{"compound": "ordered Hg0.75Zn0.25Te", "space_group": "No. 38", "method": "DFT-PBEsol", "energy difference ΔE with respect to the I-42m ordered configuration [meV atom⁻¹]": 8.548}
{"compound": "PbCd2HgSe4", "space_group": "No. 39", "method": "DFT-HSE06", "energy difference ΔE with respect to the I-42m ordered configuration [meV atom⁻¹]": 1.384}
{"compound": "MgAg2GeTe4", "space_group": "No. 1", "method": "DFT-HSE06", "energy difference ΔE with respect to the I-42m ordered configuration [meV atom⁻¹]": 0.513}
{"compound": "Mg2CuGaSe4", "space_group": "No. 39", "method": "DFT (LDA)", "remark": "doubtful: it includes the strain energy of another functional's geometry", "energy difference ΔE with respect to the I-42m ordered configuration [meV atom⁻¹]": 9.178}
{"compound": "MgIn2SnAs4", "space_group": "No. 5", "method": "AM05", "remark": "doubtful: it includes the strain energy of another functional's geometry", "energy difference ΔE with respect to the I-42m ordered configuration [meV atom⁻¹]": 5.121}
{"compound": "copper cadmium germanium selenide (Cu2CdGeSe4)", "space_group": "No. 1", "method": "BEEF-vdW", "remark": "doubtful: it includes the strain energy of another functional's geometry", "energy difference ΔE with respect to the I-42m ordered configuration [meV atom⁻¹]": 10.83}
{"compound": "BaLi2GeS4", "space_group": "No. 113", "method": "DFT (LDA)", "remark": "doubtful: it includes the strain energy of another functional's geometry", "energy difference ΔE with respect to the I-42m ordered configuration [meV atom⁻¹]": 364.1}
{"compound": "Cd3HgTe4", "space_group": "Pc", "method": "DFT (LDA)", "remark": "doubtful: it includes the strain energy of another functional's geometry", "energy difference ΔE with respect to the I-42m ordered configuration [meV atom⁻¹]": 0.067}